First-principles data

CH₃C adsorbate layer on Si-terminated PtSi(011), indexed with b < a < c, surface cell area 1.58 nm² by r²SCAN+rVV10//rev-vdW-DF2 (remark: not checked against measurements; the surface itself rearranges; at best metastable in rev-vdW-DF2) → average formation energy per adsorbate with respect to CH₄ and H₂ gases, 5.1 adsorbates/nm² 2.54 eV, average formation energy per adsorbate with respect to CH₄ and H₂ gases, 8.2 adsorbates/nm² 2.76 eV
Si-terminated HfSi(210) (lattice parameters b < c < a) covered with atomic bromine, surface cell area 1.07 nm² by rev-vdW-DF2 (remark: not checked against measurements) → mean formation energy per adsorbate at 0.9 per nm², against Br₂(g) -2.27 eV, mean formation energy per adsorbate at 1.9 per nm², against Br₂(g) -2.26 eV, mean formation energy per adsorbate at 2.8 per nm², against Br₂(g) -2.23 eV, mean formation energy per adsorbate at 3.7 per nm², against Br₂(g) -2.21 eV, mean formation energy per adsorbate at 5.6 per nm², against Br₂(g) -2.09 eV, mean formation energy per adsorbate at 6.5 per nm², against Br₂(g) -2.02 eV
an adlayer of Me-amd on Al-terminated θ-CuAl2(001), 1.83 nm² cell, Me-amd: N,N'-dimethylacetamidinate by RPBE//rev-vdW-DF2 (remark: not checked against measurements; the surface itself rearranges; a forced packing, past saturation) → average formation energy per adsorbate at a coverage of 4.4 nm⁻², relative to gas-phase CH₄, NH₃ and H₂ 6.13 eV
an adlayer of CoCp on Co/Si-terminated CoSi(100), 1.17 nm² cell by RPBE//rev-vdW-DF2 (remark: not checked against measurements; a forced packing, past saturation) → mean reaction energy per adsorbate for forming the adlayer from Co(s), CH₄(g) and H₂(g), at 5.1 nm⁻² 7.82 eV
Ir(211) slab with a BH adsorbate layer, surface cell area 1.09 nm² by rev-vdW-DF2 → average formation energy per adsorbate with respect to BH₃ and H₂ gases, 20.1 adsorbates/nm² -1.73 eV, average formation energy per adsorbate with respect to BH₃ and H₂ gases, 21.0 adsorbates/nm² -1.66 eV, average formation energy per adsorbate with respect to BH₃ and H₂ gases, 21.9 adsorbates/nm² -1.60 eV, average formation energy per adsorbate with respect to BH₃ and H₂ gases, 23.8 adsorbates/nm² -1.48 eV
Ni(111) slab with a CH adsorbate layer, surface cell area 0.85 nm² by optB88-vdW//rev-vdW-DF2 (remark: not checked against measurements) → average formation energy per adsorbate with respect to CH₄ and H₂ gases, 14.2 adsorbates/nm² 1.52 eV, average formation energy per adsorbate with respect to CH₄ and H₂ gases, 15.3 adsorbates/nm² 1.61 eV, average formation energy per adsorbate with respect to CH₄ and H₂ gases, 16.5 adsorbates/nm² 1.71 eV, average formation energy per adsorbate with respect to CH₄ and H₂ gases, 18.9 adsorbates/nm² 1.89 eV
an adlayer of atomic N on Si-terminated TaSi2(10-12), 1.53 nm² cell by RPBE//rev-vdW-DF2 (remark: not checked against measurements; the surface itself rearranges; may be far too high, as forms that rebuild the surface were set aside) → mean formation energy per adsorbate at 16.4 per nm², against N₂(g) -0.25 eV
Rh(111) slab with a NH₂ adsorbate layer, surface cell area 1.01 nm² by r²SCAN+rVV10//rev-vdW-DF2 (remark: a forced packing, past saturation; the slab's lower magnetic state isn't used) → average formation energy per adsorbate with respect to NH₃ and H₂ gases, 15.9 adsorbates/nm² 0.86 eV
adsorbed layer of Br atoms on Mo(321), surface cell area 1.11 nm² by r²SCAN+rVV10//rev-vdW-DF2 → mean formation energy per adsorbate at 0.9 per nm², against Br₂(g) -3.31 eV, mean formation energy per adsorbate at 2.7 per nm², against Br₂(g) -3.37 eV, mean formation energy per adsorbate at 4.5 per nm², against Br₂(g) -3.19 eV, mean formation energy per adsorbate at 5.4 per nm², against Br₂(g) -3.14 eV, mean formation energy per adsorbate at 6.3 per nm², against Br₂(g) -3.04 eV, mean formation energy per adsorbate at 7.2 per nm², against Br₂(g) -2.94 eV
NH₂-covered Si-terminated CoSi₂(111), surface cell area 1.12 nm² by rev-vdW-DF2 (remark: not checked against measurements; the surface itself rearranges; may be far too high, as forms that rebuild the surface were set aside) → average formation energy per adsorbate with respect to NH₃ and H₂ gases, 17.0 adsorbates/nm² 0.07 eV
OH adsorbate layer on Si-terminated IrSi(011), indexed with b < a < c, surface cell area 1.57 nm² by r²SCAN+rVV10//rev-vdW-DF2 (remark: not checked against measurements; the surface itself rearranges; at best metastable in rev-vdW-DF2; may be far too high, as forms that rebuild the surface were set aside; the thin slab's top layer has slid) → average formation energy per adsorbate with respect to H₂O and H₂ gases, 15.9 adsorbates/nm² -0.59 eV
adlayer of TiCp on Si-terminated TiSi(210) (axes b < c < a), surface cell area 1.95 nm² by optB88-vdW//rev-vdW-DF2 (remark: not checked against measurements; the program warned about an electronic state) → mean reaction energy per adsorbate for forming the adlayer from Ti(s), CH₄(g) and H₂(g), at 4.1 nm⁻² 4.24 eV